diamond cubic Si (Fd$\bar{3}$m), pair made of a substitutional In atom and a substitutional Au atom, charge -2, atom: Si with 3 Si at 2.32 to 2.35 Å and 1 Au at 2.35 Å, 2.4 Å from the defect by HSE06 ΔSCF on r²SCAN geometries (remark: such values missed their lab check; one k-point can split like atoms by about 0.3 eV; the frozen core may make Si's shifts 10 to 20% too large) => Si 2p core-level shift (CLS) referenced to the ideal bulk crystal -1.20 eV
SiO$_2$/Si(001) (model 2), Si atom (bonded to 1 H at 1.55 Å, 1 O at 1.73 Å and 3 Si at 2.40 to 2.52 Å; bonded to the added H; 2.0 Å into the Si from the interface) at interstitial H (charge -1; 2.5 Å into the Si from the interface) in a stack by HSE06 ΔSCF (remark: atoms' shifts narrowly missed their lab check; one small model of the interface; the frozen core made Si's shifts 12% too large in test molecules) => Si 2p chemical shift relative to the same atom in the absence of the defect -0.94 eV
SiO$_2$/4H-SiC(11$\bar{2}$0), Si atom (bonded to 4 O at 1.61 to 1.62 Å; 3.6 Å from the defect's centre; 3.3 Å into the amorphous SiO2 from the interface) at interstitial C (charge 0; 4.7 Å into the amorphous SiO2 from the interface) in a stack by HSE06 ΔSCF (remark: atoms' shifts narrowly missed their lab check; one small model of the interface; the frozen core made Si's shifts 12% too large in test molecules) => Si 2p chemical shift relative to the same atom in the absence of the defect 0.07 eV